{"formula": "monoclinic LiMg2Al2PTe4", "sg": "C2, no. 5", "xc": "r2SCAN meta-GGA", "volume [Å³/atom]": 29}
{"formula": "AcAl2", "sg": "I41/amd", "xc": "r2SCAN meta-GGA", "shear modulus [GPa]": 40, "Young's modulus [GPa]": 98}
{"formula": "monoclinic ZrNb2C2", "sg": "C2/m, no. 12", "xc": "r2SCAN meta-GGA", "shear modulus [GPa]": 100, "Young's modulus [GPa]": 257}
{"formula": "LaRuGe3", "sg": "Pm-3n", "xc": "r2SCAN meta-GGA", "magnetic moment [μB/atom]": 0.0}
{"formula": "tetragonal LiTb2Ni2", "sg": "P4/mbm, no. 127", "xc": "r2SCAN meta-GGA", "formation energy [eV/atom]": -0.3}
{"formula": "hexagonal Hf3Ta2W2B6C4", "sg": "P-6m2, no. 187", "xc": "r2SCAN meta-GGA", "volume [Å³/atom]": 10}
{"formula": "tetragonal Ta35AgTe5Se5", "sg": "P4, no. 75", "xc": "r2SCAN+rVV10", "density [g/cm³]": 13.51}
{"formula": "Hf4NiAg2Te", "sg": "Cmcm", "case": "(010) surface, slab: large", "xc": "r2SCAN meta-GGA", "adsorption energy of CH3 by r2SCAN [eV]": 0.66}
{"formula": "rhombohedral Li7AgCo8C32O32", "sg": "R3m, no. 160", "xc": "r2SCAN meta-GGA", "density [g/cm³]": 1.84, "energy above competing phases [meV/atom]": 347, "cohesive energy [eV/atom]": 5.63}
{"formula": "cubic Ca3SbN (110)", "sg": "Pm-3m, no. 221", "xc": "r2SCAN+rVV10", "ionization potential [eV]": 2.0}
{"formula": "Ba4As3", "sg": "I-43d", "xc": "DFT (PBEsol)", "bulk modulus [GPa]": 34}
{"formula": "trigonal Sc4As2S3", "sg": "P-3m1, no. 164", "xc": "r2SCAN+rVV10", "bulk modulus [GPa]": 49}
{"formula": "orthorhombic BiAs3O6", "sg": "Pnma, no. 62", "xc": "r2SCAN+rVV10", "density [g/cm³]": 5.41, "energy above competing phases [meV/atom]": 42, "cohesive energy [eV/atom]": 4.19}
{"formula": "monoclinic K2NaYF6 (110)", "sg": "P21/c, no. 14", "xc": "r2SCAN+rVV10", "remark": "about 1.7 eV more on a face of like energy", "semilocal ionisation energy [eV]": 7.82, "semilocal electron affinity [eV]": 0.07}
{"formula": "monoclinic Tl2NbV5O16", "sg": "P21/m, no. 11", "xc": "r2SCAN meta-GGA", "shear modulus [GPa]": 13, "Young's modulus [GPa]": 33}
{"formula": "M'-type gadolinium tantalate", "xc": "r2SCAN meta-GGA", "formation energy [eV/atom]": -3.5}